Simulation summary

formula & symmetry & system & method & remark & result \\
\hline
Li₂Se₃Ti & No. 44 & - & PBE0+SOC & - & computed minimum vertical band gap 3.380 eV \\
SrAu2Sn2 & I4/mmm & - & GGA-PBEsol & - & lowest optical phonon frequency at Γ (imaginary shown as negative) 35.45 1/cm; phonon-induced electrical resistivity parallel to the basal plane at room temperature 14.67 μΩ·cm; e-ph resistivity at room temperature (I ∥ c) 30.90 μΩ·cm; electron-phonon mass enhancement parameter λ 0.592; mean free path of electrons at room temperature 7.275 nm \\
Cl₆NaRbTe & No. 149 & - & PET-MAD-S 1.6 (machine-learned potential) & - & single-crystal elastic constant C44 6.47 GPa; ν_VRH 0.338; longitudinal sound speed in the polycrystalline material 2.651 km/s; polycrystalline transverse sound velocity 1.311 km/s; θD from elastic constants 135.8 K \\
HgNbRh₂ & No. 139 & (001)-plane biaxial strain: -2% & GGA-PBEsol & without LO-TO splitting & ω_max(Γ) 206 1/cm \\